Calculated properties

Compound & Symmetry & Functional & Remark & Result \\
\hline
trigonal Pt₃P₂S₈ & P3̄m1, #164 & r2SCAN+rVV10 & - & elastic constant (C11) 26.8 GPa; elastic constant (C12) 10.5 GPa; elastic constant (C13) 12.8 GPa; elastic constant (C33) 39.0 GPa; elastic constant (C44) 12.3 GPa; elastic constant (C14) 2.4 GPa \\
triclinic Sm₂Zn(SO₄)₂(TeO₃)₂ & P1̄, #2 & r²SCAN & - & elastic constant (C24) -1.4 GPa; elastic constant (C25) -9.3 GPa; elastic constant (C26) -0.4 GPa; elastic constant (C34) 9.2 GPa; elastic constant (C35) -2.0 GPa; elastic constant (C36) 12.1 GPa \\
tetragonal Mn₂CoInN & P4/mmm, #123 & r²SCAN & - & elastic constant (C11) 217 GPa; elastic constant (C12) 80.3 GPa; elastic constant (C13) 83.1 GPa; elastic constant (C33) 201 GPa; elastic constant (C44) 71.7 GPa; elastic constant (C66) 74.9 GPa \\
orthorhombic RuOF₂ & Pca2₁, #29 & r2SCAN+rVV10 & elastically unstable & elastic constant (C11) 207 GPa; elastic constant (C12) 20.5 GPa; elastic constant (C13) 88.8 GPa; elastic constant (C22) 75.4 GPa; elastic constant (C23) 18.0 GPa; elastic constant (C33) 187 GPa \\
monoclinic CuAl₂CrTi₂S₈ & Cm, #8 & r²SCAN & - & elastic constant (C44) 40.1 GPa; elastic constant (C55) 43.7 GPa; elastic constant (C66) 46.7 GPa; elastic constant (C15) -7.8 GPa; elastic constant (C25) 8.4 GPa; elastic constant (C35) 0.7 GPa \\
cubic DyHg & Pm3̄m, #221 & r²SCAN & - & elastic constant (C11) 102 GPa; elastic constant (C12) 62.9 GPa; elastic constant (C44) 39.0 GPa \\
monoclinic La₂MgIr₂ & C2/c, #15 & r²SCAN & - & elastic constant (C11) 122 GPa; elastic constant (C12) 55.8 GPa; elastic constant (C13) 65.0 GPa; elastic constant (C22) 116 GPa; elastic constant (C23) 75.1 GPa; elastic constant (C33) 123 GPa \\
orthorhombic Y₃Ru₄Si₁₂ & Cmce, #64 & r²SCAN & - & elastic constant (C11) 314 GPa; elastic constant (C12) 87.5 GPa; elastic constant (C13) 87.2 GPa; elastic constant (C22) 307 GPa; elastic constant (C23) 64.1 GPa; elastic constant (C33) 308 GPa \\
AgPdF6 & P-1 & r²SCAN & - & elastic constant (C24) -10.3 GPa; elastic constant (C25) 7.6 GPa; elastic constant (C26) 1.2 GPa; elastic constant (C34) 5.8 GPa; elastic constant (C35) 1.3 GPa; elastic constant (C36) 1.4 GPa \\
monoclinic Y₂VO₅ & C2/c, #15 & r2SCAN+U & - & elastic constant (C44) 44.6 GPa; elastic constant (C55) 62.9 GPa; elastic constant (C66) 37.3 GPa; elastic constant (C15) -0.3 GPa; elastic constant (C25) -0.6 GPa; elastic constant (C35) 19.6 GPa \\
orthorhombic Ca₃Ga₂Sn₂ & Immm, #71 & r²SCAN & - & elastic constant (C11) 113 GPa; elastic constant (C12) 17.2 GPa; elastic constant (C13) 26.8 GPa; elastic constant (C22) 76.1 GPa; elastic constant (C23) 19.2 GPa; elastic constant (C33) 102 GPa \\
tetragonal AgAlCl₄ & I4̄, #82 & r2SCAN+rVV10 & - & elastic constant (C11) 17.2 GPa; elastic constant (C12) 9.1 GPa; elastic constant (C13) 12.5 GPa; elastic constant (C33) 18.4 GPa; elastic constant (C44) 4.8 GPa; elastic constant (C66) 3.1 GPa \\